Simulation summary

r2SCAN run on amorphous multicomponent oxide with In, Ga and Zn cations in a mole ratio of 10:1:1, O atom (bonded to 3 In; 3.09 Å from the defect) at an O vacancy holding one H (charge -1; as H on metal; the missing O was bonded to 3 In and 1 Zn; nearest metals In at 2.1 Å, In at 2.1 Å, Zn at 2.2 Å, In at 2.6 Å and Zn at 3.7 Å) (remark: such values missed their lab check; a learned potential made the glass; it may ionize in a larger cell; metals trap two of the electrons, and in HSE06 such forms are almost never as stable as charge +1) finished: nuclear quadrupole coupling constant C_Q of ¹⁷O = 2.94 MHz, electric field gradient asymmetry parameter = 0.25
HSE06 on r²SCAN+rVV10 geometries run on polar orthorhombic (Pca21) Hf0.5Zr0.5O2 with Sr on 6.25% of the cation sites and compensating vacancies on 3.12% of the O sites, clamped to the polar phase's (001) plane at 0% biaxial strain, in its own lowest orientation, one quasi-random Hf15Zr15Sr2O62 cell (remark: not checked against measurements) finished: film energy relative to the polar orthorhombic phase (Pca2_1) film = 0.0 meV per formula unit
HSE06 ΔSCF on r²SCAN geometries run on indium zinc oxide (amorphous, 5 In per 1 Zn), O atom (neighbours Zn at 2.09 Å (which has 4 O), In at 2.11 Å (5 O), In at 2.16 Å (5 O), In at 2.21 Å (6 O)), undefected host, quenched structure no. 6 (remark: not checked against measurements; a learned potential made the glass) finished: XPS chemical shift ΔEb of the O 1s level relative to its mean in the defect-free film = 0.58 eV
HSE06 run on α-quartz SiO2 [P3221], Mg on Si's site next to interstitial K, charge 0, spin 1/2, about C1 symmetry, nucleus: O with 2 Si at 1.62 Å, 2.54 Å from the atom with the most spin (remark: HSE06, which gave the structure, may spread the hole too far) finished: isotropic hyperfine parameter a for ¹⁷O = -7.27 MHz, anisotropic ¹⁷O hyperfine coupling constant b (A∥ = a + 2b) = -7.50 MHz, nuclear quadrupole coupling constant of ¹⁷O = -5.07 MHz, asymmetry parameter η = 0.13, atomic spin population (Voronoi partitioning) = 0.039 electrons, integrated s spin density inside the atomic PAW sphere = 0.001 electrons